DFT results

* Si-I, pair made of Sb on a lattice site and a monovacancy, charge 0, spin 1/2, about Cs symmetry: DD-PBE0 on HSE06 geometries (remark: the ground state is unsure) total spin population on the Sb atoms 0.02 electrons, total spin population on the Si atoms 0.98 electrons